First-principles data

When orthorhombic Al2NiRh in #65 is calculated with HSE06 (remark: doubtful: it relaxed to a cell whose proportions differ from the given one's by over 8%), the minimum optical phonon frequency ω_min at the Γ point (imaginary modes negative) is 121.1 cm⁻¹.
When tetragonal Al4GaP2As3 in #119 is calculated with AM05, the cell volume per atom is 21.9 Å^3/atom.
We ran SCAN on Cu2ZnSiSe2Te2 in Fmm2 (remark: doubtful: it includes the strain energy of another functional's geometry) and found that its ΔEf is -0.29 eV/atom.
We ran r²SCAN on cubic Ta4ScHf in #216 and found that its cell volume per atom is 20.2 Å^3/atom.
We ran HSE06+BSE on Ba2AlTaO6 in Fm-3m and found that its binding energy of the lowest Q = 0 exciton is 0.764 eV and its index of refraction at 589 nm (excitons included) is 2.200.
We ran r2SCANh on BaAgBiS3 in P21/m and found that its theoretical smallest direct gap is 1.977 eV.
When Mg6Ga2N in Fm-3m is calculated with GGA-PBEsol, the bulk modulus K is 57 GPa.
When orthorhombic ordered Sn0.2Ge0.4Si0.4 in #44 is calculated with PET-OMAD-S (machine-learned potential), the cell volume per atom is 23.7 Å^3/atom.